DFT results

When an O atom (bonded to 1 In, 1 Ga and 2 Zn; to 1 In, 1 Ga and 1 Zn without the defect; 3.66 Å from the defect) at interstitial H (charge -1; as H on metal; nearest metals Ga at 1.7 Å, Ga at 2.0 Å, Zn at 2.9 Å, Ga at 2.9 Å and Ga at 3.4 Å) in a-InGaZnO$_4$ (low density, 5.53 g/cc) is calculated with r²SCAN (remark: not checked against measurements; a learned potential made the glass; usually not the lowest form at this charge; includes a lasting rearrangement of the glass; without the cell's charged background, about 0.2 eV higher per unit of positive charge; with the core hole its sign may differ), the initial-state O 1s binding-energy shift (relative to its element's mean in the defect-free film) is -0.38 eV and the initial-state O 1s binding-energy shift (relative to the same atom without the defect) is -0.19 eV.